DFT results

When Co(Al) in alpha-Al2O3 (R-3c, rhombohedral) (charge +1, spin 1/2, about C3 symmetry, nucleus: O with 4 Al at 1.84 to 1.98 Å, 3.52 Å from the atom with the most spin, mean of 3 alike) is calculated with DD-PBE0 on HSE06 geometries, the ¹⁷O isotropic hyperfine coupling constant is -0.56 MHz, the uniaxial hyperfine constant b of the oxygen-17 nucleus (A∥ = a + 2b) is -0.38 MHz, the quadrupolar coupling constant χ of oxygen-17 is 2.38 MHz and the spin-up minus spin-down electron count in the atom's Voronoi cell is 0.001 electrons. We ran RPBE//rev-vdW-DF2 on the surface reaction Ti(CH3)Cl3* + Al* → Ti(CH3)Cl2* + AlCl* on the Al-terminated Al3Ti(110) surface (remark: this method puts whole depositions too far uphill) and found that its ΔEr (each adsorbed species calculated separately) is -0.10 eV. We ran rev-vdW-DF2 on the band of the N-H stretch of hydrogen-bonded NH2 bonded to Si (the lower in wavenumber of 2 such; one mode per cell) at the reacting site after the step N-Hf(NH2)(NMe2)2* + NH3 → N-Hf(NH2)2(NMe2)* + HNMe2 (earlier: Hf(NMe2)4 binds at N-H and loses NMe2 as HNMe2, then NH3 replaces the grafted group's NMe2 with NH2, releasing HNMe2) on β-Si3N4(0001) (NH2: 6.0 nm⁻², NH: 6.0 nm⁻²) (1.5 nm² cell) (remark: such values missed their lab check in r2SCAN+rVV10; the product may have lower forms) and found that its harmonic frequency is 3248 cm⁻¹. When a Ga atom (bonded to 5 O; to 4 O without the defect; 3.82 Å from the defect) at interstitial H (charge +1; as a hydroxyl; nearest metals Ga at 2.5 Å, Ga at 2.6 Å, Ga at 2.8 Å, Ga at 2.9 Å and In at 3.1 Å) in non-crystalline In-Ga oxide of metal composition In:Ga = 1:2 is calculated with r2SCAN (remark: such values missed their lab check; a learned potential made the glass; includes a lasting rearrangement of the glass), the C_Q(⁷¹Ga) is -29.3 MHz and the asymmetry parameter η of the electric field gradient tensor is 0.64. We ran transition-state theory on rev-vdW-DF2//r2SCAN+rVV10 on the etch step *GaF + HCl(g) → *GaF-Cl + H (on 1 N) (HCl splitting its H-Cl bond) on GaN(10-10), with one F on each top Ga and one H on each top N (0.99 nm² cell) (remark: not checked against measurements) and found that its log₁₀ of the barrier-crossing rate (s⁻¹ per free site) from the gas phase at 25 °C and 1 Torr is -32.7, its log₁₀ of the barrier-crossing rate (s⁻¹ per free site) from the gas phase at 250 °C and 1 Torr is -17.6, its log₁₀ of the barrier-crossing rate (s⁻¹ per free site) from the gas phase at 600 °C and 1 Torr is -9.5, its log10 k (k in s⁻¹, reaction from the adsorbed state, 25 °C) is -29.8, its log10 k (k in s⁻¹, reaction from the adsorbed state, 250 °C) is -12.2 and its log10 k (k in s⁻¹, reaction from the adsorbed state, 600 °C) is -2.8. We ran rev-vdW-DF2 on CCHNH* dissociation to CCHN* + H* on the CoSi2(110) surface exposing both Co and Si (remark: not checked against measurements) and found that its ΔEr (each adsorbed species calculated separately) is 0.20 eV. When MoO2Cl2 on the GaAs(100) 2×2 reconstruction, As-dimer terminated, one H per dimer (coverage 0.78 per nm², intact) is calculated with RPBE-D3//r2SCAN+rVV10 (remark: not checked against measurements), the adsorption energy E_ads (negative = exothermic) is -0.74 eV. When a C atom (bonded to 3 H and N; one of 4 alike) of intact adsorbed Mo(NtBu)2(NMe2)2 on Ru(0001), with a quarter layer of O in hcp hollows (2×2) (coverage 0.57 per nm²) is calculated with r2SCAN on r2SCAN+rVV10 geometries, the ground-state Bader charge of C is 0.29 e, the Bader atomic charge q(C) in the core-hole final state, hole charge counted is -0.80 e, the increase in the adsorbate's Bader electron population with the core hole (an overestimate of the charge transfer) is 0.55 and the peak-to-peak variation of the initial-state carbon 1s shift among like atoms is 0.19 eV. When an In atom (bonded to 6 O; 3.67 Å from the defect) (the higher in coupling of 2 such) at an O vacancy with one H 2.7 Å away (charge -1; as H on metal; the missing O was bonded to 2 In and 1 Ga; the metals nearest to the vacant site are In at 1.5 Å, Ga at 1.7 Å, In at 2.9 Å, Zn at 3.2 Å and In at 3.3 Å) in amorphous indium gallium zinc oxide with an atomic ratio of In:Ga:Zn = 3:1:1 is calculated with LAK on r2SCAN geometries (remark: such values missed their lab check, which had only other elements; a learned potential made the glass; metals trap two of the electrons, and in HSE06 such forms are almost never as stable as charge +1; includes a lasting rearrangement of the glass), the ¹¹⁵In C_Q is 239 MHz. We ran r2SCAN on r2SCAN+rVV10 geometries on reacted SiH3(NiPr2) (split into C6H16NSi (on Al and N) and H (on Al)) on bare AlN(10-10) (coverage 1.08 per nm²) (remark: other products may be lower) and found that its change in vacuum level on adsorption (after minus before) is -1.19 eV. We ran harmonic transition-state theory on optB88-vdW//rev-vdW-DF2 on the reaction Ir(EtCp)(CO)2* → Ir(CO)2* + (EtCp)* on Ir(111) precovered with 1.9 (EtCp) per nm² (1.61 nm² cell) (remark: the same calculation in rev-vdW-DF2 missed its lab check on clean surfaces' barriers; an adsorbate's ring lies on the surface, and has nearly left its metal; the barrier may be too high, as the path starts above the reactants' lowest state; may be too fast, as any rise to the separated fragments isn't counted) and found that its log10 k_fwd (s⁻¹) at 200 °C is 5.6, its log10 k_fwd (s⁻¹) at 300 °C is 7.0 and its log10 k_fwd (s⁻¹) at 400 °C is 7.9. We ran r2SCAN on SnO2 (P42/mnm) with I on 1.04% of the O sites (5.7×10²⁰ cm⁻³) (periodic array of neutral dopants, at the undoped r2SCAN lattice, site symmetry m, no spin-orbit coupling) (remark: not checked against measurements; another form is close in energy, and other methods may prefer it) and found that its calculated ⟨E⟩ − E_VBM of the I p gap level is 0.20 eV, its calculated bottom of the I p in-gap level, above E_VBM is 0.18 eV, its calculated top of the I p impurity level in the band gap, relative to the valence band maximum is 0.22 eV, its occupancy f of the I-p gap level is 100 % and its I site projection of the I p impurity level in the gap is 34 %. When an O atom (bonded to C) of intact adsorbed CO on hydroxylated monoclinic HfO2 (001) facet with 7.6 μ-OH groups per nm² (coverage 0.95 per nm²) is calculated with PBEsol ΔSCF on r2SCAN+rVV10 geometries (remark: not checked against measurements; less sure, as electrons probably drifted into a level that the hole pulls down), the O 1s XPS chemical shift referenced to the O atom bonded to C in the free CO molecule is -2.44 eV. When the gas-phase proton-transfer reaction Mo(CH3O)2Cl3 + CH3OH → Mo(CH3O)3Cl2 + HCl is calculated with ωB97M-V//ωB97X-D3(BJ), the Eckart tunnelling factor κ at 100 °C for the highest TS is 1, the Eckart tunnelling factor κ at 200 °C for the highest TS is 1, the Eckart tunnelling factor κ at 300 °C for the highest TS is 1 and the Eckart tunnelling factor κ at 400 °C for the highest TS is 1. We ran rev-vdW-DF2 on the band of the C-C stretch of CH bonded to two C and Hf (mixed with the bend of CH bonded to two C and Hf; C-C stretch of CH3 bonded to C; the higher in wavenumber of 2 such; one mode per cell) at the reacting site after the step O-H* + Hf(MeCp)2Me(OMe) → O-Hf(MeCp)Me(OMe)* + MeCpH on low-cristobalite SiO2(101) (single-silanol coverage: 4.9 nm⁻²) (1.6 nm² cell) (remark: the product may have lower forms) and found that its avg. bond length (stretching bonds) is 1.423 Å. We ran RPBE on a single Ag atom adsorbed at the B step edge (triangular microfacet) of Zn(0001) (remark: the same calculation in r2SCAN+rVV10 missed its lab check on barriers) and found that its upper-terrace diffusion barrier (hopping) is 0.018 eV, its edge-diffusion activation barrier at the lower step edge (hop mechanism) is 0.260 eV, its energy barrier for an adatom at the upper step edge to hop down to the lower terrace is 0.029 eV, its ES barrier for descent by hopping, E_saddle(step) − E_saddle(terrace) is -0.117 eV, its step-descent barrier by exchange, from the upper step edge is 0.029 eV and its saddle-point energy for step descent by exchange relative to the terrace-diffusion saddle point is -0.117 eV.